Calculated properties

According to r²SCAN ΔSCF on r²SCAN+rVV10 geometries, a W atom (in F5W; bonded to 5 F, and to O of the surface) of the adsorbed product of the step WF6 → WF5* + F* on adsorbate-free wurtzite-type ZnO(10-10) (adsorbed at a surface density of 0.75 × 10¹⁴ per cm²) (remark: not checked against measurements; the product may have lower forms; less sure for a transition metal in a compound) has an initial-state part of BE(W 4f7/2) − BE(4f7/2 of W bonded to 6 F in WF6 gas) of -1.23 eV.